Calculated properties

Tl2PrYSe4 [P2/m]
functional: r2SCAN+rVV10
formation energy: -1.59 eV per atom

Na<sub>3</sub>Y<sub>3</sub>MoO<sub>8</sub> [No. 12]
functional: r2SCAN+U
formation energy: -2.89 eV per atom

Sr2Ag4Zn3Ga [P-4m2]
functional: DFT (r2SCAN)
formation energy: -0.23 eV per atom

KGe<sub>2</sub>Cl<sub>5</sub> [No. 140]
functional: r2SCAN+rVV10
formation energy: -1.32 eV per atom